amorphous Si$_3$N$_4$ surface with 4.3 NH$_2$ nm⁻² and 4.3 NH nm⁻², reaction C4H7O2* + H2O → nPrCOOH + OH* at a full inhibitor layer of butanoic acid (bound by nPrCOOH + NH2* → C4H7O2* + NH3; 4.3 per nm²), surface cell area 1.16 nm² by r2SCAN+rVV10 (remark: its edge-sharing tetrahedra may be unusually reactive; one patch of a glass that a learned potential made; the slab has a lower form) → r(O–Si) for the bond formed, product structure 1.64 Å